Calculated properties

r2SCAN with HSE06 band edges predicts that Y at the Cd position in zinc-blende CdS [F$\bar{4}$3m] (under the most favorable growth conditions for the defect) (remark: further charges may be stable) has a defect formation energy ΔH$_{D}$,q (q = +1, E$_{F}$ = E$_{V}$) of -0.96 eV and a defect formation energy ΔH$_{D}$,q (q = 0, E$_{F}$ = E$_{V}$) of 1.12 eV.